{"compound": "Ca3SrS4", "space_group": "No. 123", "method": "BEEF-vdW", "lowest optical phonon frequency at Γ (imaginary shown as negative) [cm⁻¹]": 73.51}